DFT results

compound, space group, method, remark, result
Tb7Cu3Te12, P1, r2SCAN, 4f moments left out, net magnetization 0.0 Bohr magnetons per atom
CdGaSbSe, #160, r2SCAN+rVV10, -, enthalpy of formation -0.5 eV per atom
alpha-copper(II) orthovanadate, -, Boltzmann equation in the hybrid HSE06, -, "proportion of lattice thermal conductivity due to interband phonon tunnelling at 300 K (Boltzmann transport, HSE06) 4.88 %; mode-averaged phonon linewidth normalized by frequency at 300 K with the HSE06 hybrid functional 1.8 %"
La2Mg6Sn3, P-62m, HSE06 with spin-orbit coupling, -, "SOC-included electronic gap at the HSE06 level 0.00 eV; E_inv (HSE06, negative for inverted bands) -1.24 eV"